r²SCAN run on potassium hexafluoroarsenate(V) (R-3) finished: closest As–F contact distance = 1.74 angstrom, closest K–F contact distance = 2.86 angstrom
HSE run on C22H22O4 (P-1) finished: computed minimum direct band gap = 3.17 eV, computed electronic band gap Eg with SOC included = 2.97 eV
r2SCAN+U run on WSb3(PO4)6 (R3) finished: G = 27.0 GPa, Young's modulus = 70.0 GPa, Poisson's ratio (μ) = 0.30, D_calc = 3.86 g/cm3, K = 55.2 GPa, A^U = 1.5
r2SCAN+rVV10 run on C16H16N2S2 (P-1) finished: mean atomic volume = 10.2 Å³ per atom
r²SCAN run on RhPd2Zn3Ga3 intermetallic (P-62m) finished: mean atomic volume = 14.7 Å³ per atom
r2SCAN + spin-orbit coupling run on zinc indium oxide (Zn3In2O6) (R3m) finished: r2SCAN-calculated gap including spin-orbit effects = 1.06 eV [observed: Zn3In2O6 (lamellar, wurtzite-type ZnO slabs interspersed with InO3 lamella, R-3m): band gap = 2.6 eV]
r²SCAN run on Mg17Al12 intermetallic (I-43m) finished: 3p orbital population per Al atom (occupied states) = 3.0, occupied Al 3p band center relative to the Fermi level = -3.23 eV
r2SCAN+rVV10 run on KAcPo2 (R-3m) finished: electron effective mass m* = 0.47 mₑ